Ca2NbN3 (calcium niobium nitride) (C2/c) by r2SCAN meta-GGA -> hole mass (harmonic mean over directions) 0.587 m_e